First-principles data

At the PBE level, orthorhombic Mn$_{2}$NiP$_{6}$ in Pnnm, no. 58 shows a density of 4.97 g/cc, an E$_{hull}$ (compound itself excluded from the hull) of 19 meV/atom, a crystal binding energy relative to isolated atoms of 4.16 eV atom⁻¹ and an electronic density of states at the Fermi level N(E$_{F}$) of 0.36 per eV per atom.
At the r2SCAN level, Ga6P7H3 in R3 shows a density of 3.64 g/cc, an E$_{hull}$ (compound itself excluded from the hull) of 44 meV/atom and a crystal binding energy relative to isolated atoms of 3.34 eV atom⁻¹.
According to r2SCAN, tetragonal AgMgPd$_{2}$ in I4/mmm, no. 139 has a density of 9.06 g/cc, a crystal binding energy relative to isolated atoms of 3.64 eV atom⁻¹ and an electronic density of states at the Fermi level N(E$_{F}$) of 0.28 per eV per atom.
At the PBEsol level, VSb in Cmcm shows a density of 7.23 g/cc and an electronic density of states at the Fermi level N(E$_{F}$) of 0.41 per eV per atom.
At the r²SCAN+U level, monoclinic CoTa$_{2}$O$_{6}$ (cobalt(II) tantalate) in C2/c, no. 15 shows a density of 8.07 g/cc and an E$_{hull}$ (compound itself excluded from the hull) of 13 meV/atom.
At the r2SCAN level, orthorhombic ClIN$_{2}$Ti$_{2}$ in Pmmn, no. 59 shows a density of 4.07 g/cc, an E$_{hull}$ (compound itself excluded from the hull) of 17 meV/atom and an electronic density of states at the Fermi level N(E$_{F}$) of 0.016 per eV per atom.
At the PBEsol level, monoclinic Ge$_{2}$Na$_{2}$O$_{7}$Zr in C2/c, no. 15 shows a density of 4.22 g/cc.
At the r2SCAN level, tetragonal Ag$_{4}$In$_{4}$Sr in P4/nbm, no. 125 shows a density of 7.34 g/cc, an E$_{hull}$ (compound itself excluded from the hull) of 44 meV/atom, a crystal binding energy relative to isolated atoms of 2.75 eV atom⁻¹ and an electronic density of states at the Fermi level N(E$_{F}$) of 0.28 per eV per atom.
At the r2SCAN level, rhombohedral N$_{3}$TaTi in R3c, no. 161 shows a density of 8.17 g/cc and a crystal binding energy relative to isolated atoms of 6.74 eV atom⁻¹.
According to r2SCAN, tetragonal BaCeFeO$_{6}$Sr in I-4m2, no. 119 has a density of 6.02 g/cc, an E$_{hull}$ (compound itself excluded from the hull) of 83 meV/atom and a crystal binding energy relative to isolated atoms of 5.73 eV atom⁻¹.
At the r2SCAN level, tetragonal GaO$_{6}$OsSr$_{2}$ in I4/m, no. 87 shows a density of 7.37 g/cc, an E$_{hull}$ (compound itself excluded from the hull) of -29 meV/atom and a crystal binding energy relative to isolated atoms of 5.46 eV atom⁻¹.
According to PBE, hexagonal Li$_{2}$Sc in P6/mmm, no. 191 has a density of 1.53 g/cc, an E$_{hull}$ (compound itself excluded from the hull) of 212 meV/atom, a crystal binding energy relative to isolated atoms of 2.23 eV atom⁻¹ and an electronic density of states at the Fermi level N(E$_{F}$) of 1.10 per eV per atom.
At the PBE level, tetragonal HfN$_{4}$Si$_{2}$ in I-4, no. 82 shows a density of 5.72 g/cc, an E$_{hull}$ (compound itself excluded from the hull) of 180 meV/atom and a crystal binding energy relative to isolated atoms of 6.29 eV atom⁻¹.
According to r2SCAN, CsIrS2 in R3m has a density of 7.14 g/cc and an E$_{hull}$ (compound itself excluded from the hull) of 9 meV/atom.
According to r2SCAN, tetragonal CuKNa$_{2}$O$_{2}$ in I4mm, no. 107 has a density of 2.99 g/cc and an E$_{hull}$ (compound itself excluded from the hull) of -9 meV/atom.
At the r²SCAN+rVV10 level, tetragonal Cd$_{2}$K$_{4}$Li$_{6}$S$_{7}$ in I-4m2, no. 119 shows a density of 2.70 g/cc, an E$_{hull}$ (compound itself excluded from the hull) of 49 meV/atom and a crystal binding energy relative to isolated atoms of 3.27 eV atom⁻¹.
According to PBE, monoclinic Ca$_{2}$HfO$_{6}$Sn in P2$_{1}$/m, no. 11 has a density of 6.10 g/cc, an E$_{hull}$ (compound itself excluded from the hull) of 3 meV/atom and a crystal binding energy relative to isolated atoms of 6.00 eV atom⁻¹.
According to r²SCAN+rVV10, tetragonal RbS$_{4}$Tl$_{3}$ in P4/mcc, no. 124 has a density of 6.45 g/cc and a crystal binding energy relative to isolated atoms of 3.09 eV atom⁻¹.
At the r2SCAN level, BaMgAsF in P4/nmm shows a density of 4.57 g/cc, an E$_{hull}$ (compound itself excluded from the hull) of -32 meV/atom and a crystal binding energy relative to isolated atoms of 4.20 eV atom⁻¹.
According to r2SCAN, double perovskite Ca$_{2}$O$_{6}$ScTa has a density of 5.48 g/cc, an E$_{hull}$ (compound itself excluded from the hull) of -31 meV/atom and a crystal binding energy relative to isolated atoms of 6.82 eV atom⁻¹.
According to r2SCAN, α-PtO2 in P-3m1 has a density of 10.46 g/cc, an E$_{hull}$ (compound itself excluded from the hull) of 54 meV/atom and a crystal binding energy relative to isolated atoms of 4.36 eV atom⁻¹. Experimentally, it has a density of 10.2 g/cm³.
At the r2SCAN level, cubic AgF$_{6}$Mg$_{2}$Tl in Fm-3m, no. 225 shows a density of 6.17 g/cc, an E$_{hull}$ (compound itself excluded from the hull) of 19 meV/atom and a crystal binding energy relative to isolated atoms of 4.27 eV atom⁻¹.
According to r²SCAN+D4, PBr4 in R-3m has a density of 3.09 g/cc and an E$_{hull}$ (compound itself excluded from the hull) of 79 meV/atom.
At the r²SCAN+U level, monoclinic FeO(OH) (iron(III) oxyhydroxide) in P2$_{1}$/c, no. 14 shows a density of 4.43 g/cc and an E$_{hull}$ (compound itself excluded from the hull) of 8 meV/atom. As measured, FeO(OH) (goethite, Pnma) has a density of 4.4 g/cm³ (specific gravity of mineral).
According to r2SCAN, Na2FeGeS4 in I-4 has a density of 2.73 g/cc, an E$_{hull}$ (compound itself excluded from the hull) of 14 meV/atom and a crystal binding energy relative to isolated atoms of 3.69 eV atom⁻¹.
According to r2SCAN, tetragonal Ba$_{2}$CuO$_{6}$Ru in I4/mmm, no. 139 has a density of 6.77 g/cc, an E$_{hull}$ (compound itself excluded from the hull) of 50 meV/atom, a crystal binding energy relative to isolated atoms of 5.00 eV atom⁻¹ and an electronic density of states at the Fermi level N(E$_{F}$) of 0.54 per eV per atom.
At the r²SCAN+U level, Mn2O3(OH) in Pm shows a density of 4.62 g/cc and an E$_{hull}$ (compound itself excluded from the hull) of 3 meV/atom.
At the r2SCAN level, tetragonal SbZr$_{2}$ in I4/mmm, no. 139 shows a density of 7.42 g/cc, an E$_{hull}$ (compound itself excluded from the hull) of -26 meV/atom, a crystal binding energy relative to isolated atoms of 5.39 eV atom⁻¹ and an electronic density of states at the Fermi level N(E$_{F}$) of 0.64 per eV per atom.
According to PBE, orthorhombic ScN (scandium(III) nitride) in Cmcm, no. 63 has a density of 3.65 g/cc, an E$_{hull}$ (compound itself excluded from the hull) of 330 meV/atom and a crystal binding energy relative to isolated atoms of 6.27 eV atom⁻¹. In experiments on ScN (Fm-3m), the density is 4.2 g/cm³. In experiments on ScN (rock-salt, Fm-3m), the cohesive energy is 6.7 eV per atom.
At the r²SCAN+rVV10 level, BaAgP in I41md shows a density of 5.95 g/cc, an E$_{hull}$ (compound itself excluded from the hull) of 36 meV/atom and a crystal binding energy relative to isolated atoms of 3.84 eV atom⁻¹.
At the r2SCAN level, monoclinic Mn$_{2}$P$_{4}$Sr$_{3}$ in C2/m, no. 12 shows a density of 3.83 g/cc and a crystal binding energy relative to isolated atoms of 3.81 eV atom⁻¹.
At the r2SCAN level, cubic Ga$_{4}$Pt$_{3}$Sn$_{3}$ in Im-3m, no. 229 shows a density of 10.54 g/cc, a crystal binding energy relative to isolated atoms of 4.18 eV atom⁻¹ and an electronic density of states at the Fermi level N(E$_{F}$) of 0.55 per eV per atom.